{"compound": "wurtzite AlN with B on 8.33% of the cation sites", "system": "(0001) film at +3% biaxial strain, one quasi-random Al44B4N48 cell", "method": "r2SCAN+rVV10", "remark": "this method missed its lab check", "ε_∞ perpendicular to c": 4.37, "optical dielectric constant along the c-axis": 4.48}
{"compound": "bare α-quartz SiO2(0001), closed by siloxane bridges", "system": "surface O atom (bonded to 2 Si; 2.2 Å below the surface's top heavy atom; one of 14 alike)", "method": "r2SCAN+rVV10", "bond distance R(O–Si) [Å]": 1.62}
{"compound": "PdAl", "space_group": "P213", "system": "(201) surface, outer planes as cut: Pd/Al/Al/Al at depths of 0.0/0.2/0.5/0.9 Å", "method": "RPBE//rev-vdW-DF2", "remark": "not checked against measurements", "specific surface energy (at mid-range chemical potentials) [J m-2]": 1.56}
{"compound": "CNH2(ads) → CNH(ads) + H(ads) on CoAl(110) with mixed Al/Co termination", "method": "RPBE//rev-vdW-DF2", "barrier height from the adsorbed reactant to the transition state [eV]": 1.55}
{"compound": "Pd_6 cluster on an h-BN monolayer", "system": "without surface reaction", "method": "GGA-PBEsol", "remark": "the same calculation in r2SCAN+rVV10 missed its lab check; the program warned about an electronic state; the flat form may be barely stable, or a saddle", "energy of the heaped or upright form less the flat-lying form [eV]": -1.94}
{"compound": "CoSi2", "space_group": "Fm-3m", "system": "free-standing 3.07 nm thick (111) film, 30 atomic layers, both faces Si-terminated and cut 0.77 Å above the next Co layer, with 8.2 O atoms/nm² adsorbed in an ordered layer on the top face, 300 K, current along [10-1]", "method": "RPBE on rescaled r2SCAN geometries", "remark": "not checked against measurements", "conductance per unit width in the ballistic limit (Fermi energy shifted by -0.2 eV) [G₀/nm]": 32.3, "conductance per unit width in the ballistic limit (Fermi energy shifted by -0.1 eV) [G₀/nm]": 30.9, "conductance per unit width in the ballistic limit (Fermi energy shifted by +0.1 eV) [G₀/nm]": 27.6, "conductance per unit width in the ballistic limit (Fermi energy shifted by +0.2 eV) [G₀/nm]": 25.7}
{"compound": "ordered Hf0.5Zr0.5O2", "space_group": "Pc", "system": "N-on-O substitution, polar orthorhombic phase, Hf and Zr in alternate (001) planes, charge +1, at a 3-fold site of O, C1 symmetry, local vibrational mode: the only one", "method": "PBEsol at r2SCAN's lattice", "remark": "its lab check passed, but had no case like this; may lie within the host's longitudinal optical band", "harmonic frequency ω [cm⁻¹]": 804}
{"compound": "second transition state in the aqueous oxidation of the Si-Si bond of Si(OH)F-Si on an edge of a ten-atom cage cut from silicon and capped with H, as on a (100) face (a cluster model of silicon) by peracetic acid", "system": "3 further explicit waters, etchant at 1 mol/L, multistep oxidation; at this point: Si-O forms, Si-Si breaks, O-O breaks and H transfer", "method": "B3LYP-D4/C-PCM", "Si-Si bond distance (bond to the leaving group) [Å]": 2.432, "imaginary-mode frequency ν_i (magnitude) [cm⁻¹]": 444}